Q: What does PBEsol give for the (100) face of NbRh2Zn (I4/mmm, #139) (4.0 Å film)?
A: The work function is 4.75 eV.

Q: What does PBEsol+D3(BJ) give for a (110) film of MgAuIn (about 9 Å thick)?
A: The work function is 4.16 eV.

Q: What does PBEsol+DMFT give for a sheet of CoO8Cl2 (R-3) (2 layers)?
A: The largest lasting moment of a d shell in the paramagnet is 2.863 μB and the largest instantaneous moment of a d shell is 2.889 μB.

Task: estimate the HSE06 result for a neutral N interstitial in CaGa2SiN4 (I-42m) (32-atom cell, from the pure elements).
Answer: formation energy 3.83 eV

Q: What does rMS-RPBEl give for a sheet of ZrSnTe4 (P2/m) (1 layer) (remark: doubtful)?
A: The density of states within about 0.2 eV of the Fermi level is 0.292 states/eV per atom.

Task: estimate the PBEsol result for Mg5HfAu6 (C2/m, #12).
Answer: lowest optical phonon at the zone centre (negative if imaginary) 22.62 cm⁻¹

Q: What does PBEsol give for a neutral titanium vacancy (VTi) in TiNiSi (P-62m, #189) (27-atom cell) (remark: doubtful: the average over energy may be far from the value at the Fermi level itself, and can even change the other way)?
A: The density of states within about 0.4 eV of the Fermi level is 0.700 states/eV per atom.

Task: estimate the r2SCAN+rVV10 result for substitutional tellurium on the selenium site (TeSe) (site 2 of 5) in ordered ZrSnS1.5Se2.5 (P3m1, #156) (1 in 20).
Answer: substitution energy 0.89 eV

Task: estimate the HSEsol result for a neutral phosphorus vacancy (VP) (4-fold site) in BaYMn4P4 (P4/mmm, #123) (40-atom cell).
Answer: density of states within about 0.4 eV of the Fermi level 0.377 states/eV per atom, spin polarisation near the Fermi level -24.63 %, net spin moment of the cell 57.2 μB and largest spin moment on one atom 3.789 μB

Task: estimate the vdW-DF2 result for a neutral platinum vacancy (VPt) (next to 3 Ag and 9 Pt) in Pt4Ag (R-3m, #166) (35-atom cell, Ag-rich) (remark: doubtful: it includes the strain energy of another functional's geometry).
Answer: formation energy -0.33 eV

Q: What does r2SCAN give for substitutional zinc on the indium site (ZnIn) in Hf6RuIn2 (P-62m, #189) (1 in 6)?
A: The substitution energy is 0.47 eV.

Q: What does SCAN give for Fe6SiSnGe (P-6, #174)?
A: The magnetic moment is 1.46 μB/atom.